DFT results

formula  symmetry  theory  result
La8SiSe4S3  R-3m  r2SCAN+rVV10  N_5d(EF) of La in states/(eV·La atom) 0.68; N_4f(EF) of La in states/(eV·La atom) 0.15; N_3p(EF) of Si in states/(eV·Si atom) 0.14; N_4p(EF) of Se in states/(eV·Se atom) 0.070; N_3p(EF) of S in states/(eV·S atom) 0.043
ZrV₂  #194  DFT-r2SCAN  N_4d(EF) of Zr in states/(eV·Zr atom) 1.00; N_3d(EF) of V in states/(eV·V atom) 0.90
TaSe₂  #186  r2SCAN+rVV10  N_5d(EF) of Ta in states/(eV·Ta atom) 1.19; N_4p(EF) of Se in states/(eV·Se atom) 0.20
SrNi₆Ga₄  #187  DFT-r2SCAN  N_4d(EF) of Sr in states/(eV·Sr atom) 0.42; N_3d(EF) of Ni in states/(eV·Ni atom) 0.60; N_4s(EF) of Ga in states/(eV·Ga atom) 0.053; N_4p(EF) of Ga in states/(eV·Ga atom) 0.35
LaNi₂In  #51  DFT-r2SCAN  N_5d(EF) of La in states/(eV·La atom) 0.59; N_4f(EF) of La in states/(eV·La atom) 0.061; N_3d(EF) of Ni in states/(eV·Ni atom) 0.38; N_5s(EF) of In in states/(eV·In atom) 0.037; N_5p(EF) of In in states/(eV·In atom) 0.33
TiCrMn  Amm2  DFT-r2SCAN  N_3d(EF) of Ti in states/(eV·Ti atom) 0.61; N_3d(EF) of Cr in states/(eV·Cr atom) 0.63; N_3d(EF) of Mn in states/(eV·Mn atom) 0.56
Mg4Ni  Ibam  DFT-r2SCAN  N_3d(EF) of Ni in states/(eV·Ni atom) 0.35
Ca2RhPd3Sn4  P-4m2  DFT-r2SCAN  N_3d(EF) of Ca in states/(eV·Ca atom) 0.36; N_4d(EF) of Rh in states/(eV·Rh atom) 0.90; N_4d(EF) of Pd in states/(eV·Pd atom) 0.27; N_5s(EF) of Sn in states/(eV·Sn atom) 0.047; N_5p(EF) of Sn in states/(eV·Sn atom) 0.49
V2AsN  P63/mmc  DFT-r2SCAN  N_3d(EF) of V in states/(eV·V atom) 1.52; N_4s(EF) of As in states/(eV·As atom) 0.014; N_4p(EF) of As in states/(eV·As atom) 0.19; N_2p(EF) of N in states/(eV·N atom) 0.17
Sc₂NbGa₃  #65  DFT-r2SCAN  N_3d(EF) of Sc in states/(eV·Sc atom) 0.82; N_4d(EF) of Nb in states/(eV·Nb atom) 0.79; N_4s(EF) of Ga in states/(eV·Ga atom) 0.033; N_4p(EF) of Ga in states/(eV·Ga atom) 0.25
ScHf₅Ru₄  #123  DFT-r2SCAN  N_3d(EF) of Sc in states/(eV·Sc atom) 0.56; N_5d(EF) of Hf in states/(eV·Hf atom) 0.30; N_4d(EF) of Ru in states/(eV·Ru atom) 0.14
Au2P2Se6  C2/m  r2SCAN+rVV10  N_5d(EF) of Au in states/(eV·Au atom) 0.28; N_3p(EF) of P in states/(eV·P atom) 0.038; N_4p(EF) of Se in states/(eV·Se atom) 0.27
Y₃NiPt₂In₃  #189  DFT-r2SCAN  N_4d(EF) of Y in states/(eV·Y atom) 1.02; N_3d(EF) of Ni in states/(eV·Ni atom) 0.64; N_5d(EF) of Pt in states/(eV·Pt atom) 0.19; N_5s(EF) of In in states/(eV·In atom) 0.030; N_5p(EF) of In in states/(eV·In atom) 0.76
CuAgIn₂  #38  DFT-r2SCAN  N_3d(EF) of Cu in states/(eV·Cu atom) 0.076; N_4d(EF) of Ag in states/(eV·Ag atom) 0.046; N_5s(EF) of In in states/(eV·In atom) 0.11; N_5p(EF) of In in states/(eV·In atom) 0.34
Cs2YbInI6  Fm-3m  r2SCAN+rVV10  N_5d(EF) of Yb in states/(eV·Yb atom) 0.19; N_4f(EF) of Yb in states/(eV·Yb atom) 2.92; N_5s(EF) of In in states/(eV·In atom) 1.49; N_5p(EF) of In in states/(eV·In atom) 0.013; N_5p(EF) of I in states/(eV·I atom) 0.28
DyOsB2  Pnma  DFT-r2SCAN  N_5d(EF) of Dy in states/(eV·Dy atom) 0.24; N_5d(EF) of Os in states/(eV·Os atom) 0.76; N_2p(EF) of B in states/(eV·B atom) 0.19
La₄Ir₂Zn  #8  DFT-r2SCAN  N_5d(EF) of La in states/(eV·La atom) 0.84; N_4f(EF) of La in states/(eV·La atom) 0.079; N_5d(EF) of Ir in states/(eV·Ir atom) 0.18; N_3d(EF) of Zn in states/(eV·Zn atom) 0.008
Nb₂VPt  #131  DFT-r2SCAN  N_4d(EF) of Nb in states/(eV·Nb atom) 0.90; N_3d(EF) of V in states/(eV·V atom) 1.16; N_5d(EF) of Pt in states/(eV·Pt atom) 0.37
CuSnVS4  Imma  DFT-r2SCAN  N_3d(EF) of Cu in states/(eV·Cu atom) 0.22; N_5s(EF) of Sn in states/(eV·Sn atom) 0.003; N_5p(EF) of Sn in states/(eV·Sn atom) 0.007; N_3d(EF) of V in states/(eV·V atom) 0.64; N_3p(EF) of S in states/(eV·S atom) 0.11
La2Zn3Si  Fmmm  DFT-r2SCAN  N_5d(EF) of La in states/(eV·La atom) 1.19; N_4f(EF) of La in states/(eV·La atom) 0.092; N_3d(EF) of Zn in states/(eV·Zn atom) 0.011; N_3p(EF) of Si in states/(eV·Si atom) 0.14
K₂Hg₇  #164  DFT-r2SCAN  N_5d(EF) of Hg in states/(eV·Hg atom) 0.005
CaIn2SnBi2  Pmc21  r2SCAN+rVV10  N_3d(EF) of Ca in states/(eV·Ca atom) 0.33; N_5s(EF) of In in states/(eV·In atom) 0.11; N_5p(EF) of In in states/(eV·In atom) 0.32; N_5s(EF) of Sn in states/(eV·Sn atom) 0.062; N_5p(EF) of Sn in states/(eV·Sn atom) 0.37; N_6s(EF) of Bi in states/(eV·Bi atom) 0.040
PdV₂S₅  #12  DFT-r2SCAN  N_4d(EF) of Pd in states/(eV·Pd atom) 0.15; N_3d(EF) of V in states/(eV·V atom) 0.45; N_3p(EF) of S in states/(eV·S atom) 0.080
Ta₆Mo₅Pd  #71  DFT-r2SCAN  N_5d(EF) of Ta in states/(eV·Ta atom) 0.29; N_4d(EF) of Mo in states/(eV·Mo atom) 0.50; N_4d(EF) of Pd in states/(eV·Pd atom) 0.20